Relaxed structures from a DFT study of the reaction GaCH3(g) → GaCH3* (adsorption of a growth species) on clean AlSb(110)

They can include metastable forms and reference structures, such as a clean host or a free molecule. Learned potentials proposed many of the starting structures, and made any amorphous part.

A slab (Al30CGaH15Sb30), relaxed in r2SCAN+rVV10 with the first 24 atoms held:
77
Lattice="13.0637 0 0 0 12.3166 0 0 0 27.5" pbc="T T F"
H 2.177 3.626 6
H 6.532 3.626 6
H 10.886 3.626 6
H 2.177 9.784 6
H 6.532 9.784 6
H 10.886 9.784 6
H 0 0.912 6.114
H 4.355 0.912 6.114
H 8.709 0.912 6.114
H 0 7.071 6.114
H 4.355 7.071 6.114
H 8.709 7.071 6.114
Al 0 0 7.404
Al 4.355 0 7.404
Al 8.709 0 7.404
Sb 2.177 4.619 7.404
Sb 6.532 4.619 7.404
Sb 10.886 4.619 7.404
Al 0 6.158 7.404
Al 4.355 6.158 7.404
Al 8.709 6.158 7.404
Sb 2.177 10.777 7.404
Sb 6.532 10.777 7.404
Sb 10.886 10.777 7.404
Al 2.165 2.998 9.549
Al 6.544 2.999 9.549
Al 2.175 9.155 9.54
Al 6.534 9.155 9.54
Sb 4.354 1.479 9.597
Sb 8.718 1.464 9.608
Sb 13.054 1.465 9.608
Al 10.886 3.008 9.553
Sb 4.354 7.619 9.588
Sb 8.717 7.616 9.617
Sb 13.055 7.616 9.617
Al 10.886 9.171 9.56
Al 4.354 6.006 11.68
Sb 2.174 10.722 11.719
Sb 6.534 10.721 11.718
Sb 2.16 4.492 11.768
Sb 6.548 4.492 11.768
Sb 10.886 4.469 11.8
Al 8.72 6.046 11.759
Al 13.052 6.047 11.76
Sb 10.887 10.709 11.772
Al 0.002 12.264 11.781
Al 4.354 12.274 11.76
Al 8.707 12.264 11.781
Sb 4.354 7.591 13.759
Sb 4.354 1.553 13.935
Sb 0.002 7.637 13.91
Sb 8.706 7.636 13.91
Al 2.215 9.145 13.875
Al 6.493 9.144 13.873
Sb 0.051 1.463 14.007
Sb 8.658 1.462 14.008
Al 10.885 9.171 13.98
Al 10.886 2.98 14.079
Al 2.186 3.134 14.112
Al 6.523 3.133 14.111
Al 4.353 11.797 15.531
Al 0.018 5.625 15.621
Al 8.691 5.623 15.62
Al 8.713 11.678 15.624
Al 13.06 11.68 15.624
Al 4.357 6.196 15.999
Sb 2.262 10.387 16.277
Sb 6.444 10.387 16.274
Sb 10.887 4.357 16.373
Sb 2.253 4.513 16.411
Sb 6.457 4.51 16.411
Sb 10.887 10.389 16.393
Ga 4.366 8.268 17.531
C 4.367 9.073 19.325
H 4.343 10.161 19.293
H 3.492 8.714 19.872
H 5.268 8.753 19.852

A slab (Al30CGaH15Sb30), relaxed in r2SCAN+rVV10 with the first 24 atoms held:
77
Lattice="13.0637 0 0 0 12.3166 0 0 0 27.5" pbc="T T F"
H 2.177 3.626 6
H 6.532 3.626 6
H 10.886 3.626 6
H 2.177 9.784 6
H 6.532 9.784 6
H 10.886 9.784 6
H 0 0.912 6.114
H 4.355 0.912 6.114
H 8.709 0.912 6.114
H 0 7.071 6.114
H 4.355 7.071 6.114
H 8.709 7.071 6.114
Al 0 0 7.404
Al 4.355 0 7.404
Al 8.709 0 7.404
Sb 2.177 4.619 7.404
Sb 6.532 4.619 7.404
Sb 10.886 4.619 7.404
Al 0 6.158 7.404
Al 4.355 6.158 7.404
Al 8.709 6.158 7.404
Sb 2.177 10.777 7.404
Sb 6.532 10.777 7.404
Sb 10.886 10.777 7.404
Al 2.166 2.998 9.548
Al 6.543 2.999 9.549
Al 2.175 9.156 9.543
Al 6.534 9.154 9.537
Sb 4.355 1.478 9.598
Sb 8.719 1.465 9.608
Sb 13.056 1.463 9.608
Al 10.888 3.008 9.552
Sb 4.354 7.62 9.588
Sb 8.717 7.617 9.616
Sb 13.056 7.615 9.617
Al 10.888 9.17 9.559
Al 4.35 6.009 11.682
Sb 2.177 10.717 11.727
Sb 6.537 10.722 11.712
Sb 2.158 4.494 11.766
Sb 6.546 4.494 11.768
Sb 10.884 4.471 11.798
Al 8.719 6.047 11.758
Al 13.051 6.05 11.763
Sb 10.892 10.705 11.772
Al 0.006 12.264 11.781
Al 4.355 12.271 11.76
Al 8.713 12.26 11.777
Sb 4.35 7.591 13.765
Sb 4.354 1.551 13.933
Sb 0.008 7.637 13.916
Sb 8.708 7.635 13.91
Al 6.492 9.138 13.859
Al 2.215 9.154 13.897
Sb 0.048 1.472 14.001
Sb 8.659 1.454 14.004
Al 10.889 9.169 13.983
Al 10.884 2.982 14.075
Al 2.189 3.136 14.109
Al 6.528 3.124 14.103
Al 4.319 11.8 15.537
Al 0.038 5.622 15.624
Al 8.709 5.618 15.617
Al 8.711 11.673 15.626
Al 13.055 11.695 15.621
Al 4.39 6.181 15.997
Sb 2.235 10.396 16.301
Sb 6.426 10.391 16.254
Sb 10.903 4.354 16.372
Sb 2.274 4.509 16.414
Sb 6.481 4.491 16.406
Sb 10.886 10.392 16.392
Ga 4.533 8.24 17.538
C 4.521 9.045 19.332
H 4.359 10.121 19.302
H 5.484 8.845 19.808
H 3.731 8.581 19.927

A slab (Al30CGaH15Sb30), relaxed in r2SCAN+rVV10 with the first 24 atoms held:
77
Lattice="13.0637 0 0 0 12.3166 0 0 0 27.5" pbc="T T F"
H 2.177 3.626 6
H 6.532 3.626 6
H 10.886 3.626 6
H 2.177 9.784 6
H 6.532 9.784 6
H 10.886 9.784 6
H 0 0.912 6.114
H 4.355 0.912 6.114
H 8.709 0.912 6.114
H 0 7.071 6.114
H 4.355 7.071 6.114
H 8.709 7.071 6.114
Al 0 0 7.404
Al 4.355 0 7.404
Al 8.709 0 7.404
Sb 2.177 4.619 7.404
Sb 6.532 4.619 7.404
Sb 10.886 4.619 7.404
Al 0 6.158 7.404
Al 4.355 6.158 7.404
Al 8.709 6.158 7.404
Sb 2.177 10.777 7.404
Sb 6.532 10.777 7.404
Sb 10.886 10.777 7.404
Al 6.52 2.999 9.549
Al 10.898 2.999 9.549
Al 6.53 9.155 9.54
Al 10.889 9.155 9.54
Sb 0.009 1.464 9.608
Sb 4.346 1.464 9.608
Sb 8.709 1.478 9.597
Al 2.177 3.007 9.552
Sb 0.008 7.616 9.617
Sb 4.347 7.616 9.617
Sb 8.709 7.62 9.588
Al 2.177 9.171 9.56
Al 8.709 6.007 11.681
Sb 6.53 10.721 11.72
Sb 10.889 10.721 11.718
Sb 2.177 4.47 11.798
Sb 6.514 4.494 11.767
Sb 10.903 4.494 11.768
Al 0.012 6.048 11.76
Al 4.342 6.048 11.76
Sb 2.178 10.708 11.772
Al 4.358 12.264 11.781
Al 8.709 12.274 11.761
Al 13.062 12.263 11.78
Sb 8.709 7.59 13.763
Sb 8.709 1.554 13.934
Sb 4.359 7.637 13.911
Sb 13.062 7.637 13.911
Al 6.572 9.145 13.877
Al 10.847 9.143 13.872
Sb 4.405 1.465 14.005
Sb 13.014 1.462 14.006
Al 2.178 9.172 13.981
Al 2.177 2.981 14.077
Al 6.54 3.134 14.109
Al 10.879 3.132 14.109
Al 8.704 11.796 15.529
Al 4.376 5.623 15.62
Al 13.049 5.623 15.619
Al 0.001 11.683 15.627
Al 4.353 11.685 15.626
Al 8.714 6.189 15.998
Sb 6.615 10.389 16.278
Sb 10.796 10.388 16.272
Sb 2.18 4.356 16.372
Sb 6.609 4.509 16.412
Sb 10.817 4.506 16.41
Sb 2.177 10.394 16.391
Ga 8.733 8.241 17.556
C 8.729 8.992 19.379
H 7.845 9.605 19.549
H 9.618 9.594 19.559
H 8.719 8.156 20.083

A slab (Al30CGaH15Sb30), relaxed in r2SCAN+rVV10 with the first 24 atoms held:
77
Lattice="13.0637 0 0 0 12.3166 0 0 0 27.5" pbc="T T F"
H 2.177 3.626 6
H 6.532 3.626 6
H 10.886 3.626 6
H 2.177 9.784 6
H 6.532 9.784 6
H 10.886 9.784 6
H 0 0.912 6.114
H 4.355 0.912 6.114
H 8.709 0.912 6.114
H 0 7.071 6.114
H 4.355 7.071 6.114
H 8.709 7.071 6.114
Al 0 0 7.404
Al 4.355 0 7.404
Al 8.709 0 7.404
Sb 2.177 4.619 7.404
Sb 6.532 4.619 7.404
Sb 10.886 4.619 7.404
Al 0 6.158 7.404
Al 4.355 6.158 7.404
Al 8.709 6.158 7.404
Sb 2.177 10.777 7.404
Sb 6.532 10.777 7.404
Sb 10.886 10.777 7.404
Al 2.183 2.999 9.548
Al 2.177 9.153 9.533
Sb 4.362 1.467 9.607
Sb 8.703 1.464 9.606
Sb 13.061 1.473 9.603
Al 6.532 3.006 9.551
Al 10.876 2.999 9.551
Sb 4.361 7.621 9.613
Sb 8.707 7.613 9.617
Sb 13.061 7.621 9.59
Al 6.538 9.167 9.557
Al 10.884 9.161 9.55
Al 4.355 6.048 11.75
Al 13.046 6.024 11.694
Sb 2.183 10.723 11.704
Sb 10.886 10.706 11.748
Sb 2.177 4.499 11.764
Sb 6.522 4.485 11.785
Sb 10.87 4.49 11.775
Al 8.699 6.049 11.764
Sb 6.549 10.701 11.768
Al 4.369 12.248 11.766
Al 8.723 12.269 11.781
Al 13.059 12.266 11.768
Sb 13.036 7.603 13.786
Al 2.132 9.125 13.837
Sb 4.356 7.631 13.907
Sb 8.713 7.637 13.916
Sb 4.32 1.443 13.985
Sb 0.002 1.514 13.961
Sb 8.746 1.514 13.974
Al 6.532 9.175 13.987
Al 10.9 9.179 13.959
Al 6.523 3.005 14.059
Al 2.184 3.083 14.067
Al 10.916 3.131 14.12
Al 4.401 5.605 15.603
Al 8.779 5.633 15.631
Al 4.347 11.668 15.612
Al 8.675 11.75 15.588
Al 12.945 11.744 15.558
Al 0.086 6.112 15.96
Sb 2.062 10.386 16.224
Sb 2.19 4.429 16.374
Sb 6.585 4.351 16.376
Sb 11.011 4.508 16.436
Sb 6.525 10.419 16.381
Sb 10.832 10.422 16.358
Ga 1.285 7.76 17.476
H 3.496 8.061 18.756
C 2.466 7.851 19.049
H 2.432 6.909 19.598
H 2.131 8.661 19.701

A slab (Al30CGaH15Sb30), relaxed in r2SCAN+rVV10 with the first 24 atoms held:
77
Lattice="13.0637 0 0 0 12.3166 0 0 0 27.5" pbc="T T F"
H 2.177 3.626 6
H 6.532 3.626 6
H 10.886 3.626 6
H 2.177 9.784 6
H 6.532 9.784 6
H 10.886 9.784 6
H 0 0.912 6.114
H 4.355 0.912 6.114
H 8.709 0.912 6.114
H 0 7.071 6.114
H 4.355 7.071 6.114
H 8.709 7.071 6.114
Al 0 0 7.404
Al 4.355 0 7.404
Al 8.709 0 7.404
Sb 2.177 4.619 7.404
Sb 6.532 4.619 7.404
Sb 10.886 4.619 7.404
Al 0 6.158 7.404
Al 4.355 6.158 7.404
Al 8.709 6.158 7.404
Sb 2.177 10.777 7.404
Sb 6.532 10.777 7.404
Sb 10.886 10.777 7.404
Al 2.167 2.995 9.542
Al 6.532 2.991 9.536
Al 10.897 2.995 9.543
Sb 0 1.445 9.644
Sb 4.349 1.47 9.601
Sb 8.714 1.47 9.601
Sb 0 7.626 9.6
Sb 4.352 7.621 9.603
Sb 8.711 7.621 9.603
Al 2.176 9.167 9.55
Al 6.532 9.163 9.551
Al 10.888 9.168 9.55
Al 4.36 6.038 11.727
Al 8.704 6.038 11.728
Al 0 6.062 11.734
Sb 2.185 10.699 11.75
Sb 6.532 10.718 11.735
Sb 10.878 10.699 11.75
Sb 2.167 4.5 11.759
Sb 6.532 4.486 11.754
Sb 10.896 4.499 11.76
Al 0 12.229 11.831
Al 4.351 12.26 11.763
Al 8.713 12.259 11.763
Sb -0.001 7.711 13.835
Sb 4.374 7.672 13.829
Sb 8.689 7.672 13.83
Sb 4.343 1.47 13.969
Sb 8.721 1.47 13.968
Al 2.14 2.996 14
Al 6.532 3.01 14.015
Al 10.922 2.998 14.003
Al 2.202 9.218 13.988
Al 6.531 9.235 13.972
Al 10.86 9.219 13.989
Sb -0.001 1.355 14.128
Al 0.001 5.732 15.521
Al 4.46 5.692 15.517
Al 8.609 5.688 15.517
Al 4.333 11.701 15.607
Al 8.73 11.702 15.606
Sb 2.228 4.493 16.273
Sb 10.841 4.486 16.271
Sb 2.221 10.369 16.35
Sb 6.532 10.455 16.349
Al 0 11.877 16.276
Sb 6.534 4.33 16.375
Sb 10.843 10.371 16.351
Ga 0.004 2.61 16.939
C 0.004 0.222 18.18
H 0.898 0.729 18.555
H 12.176 0.732 18.559
H 0.003 11.549 18.663
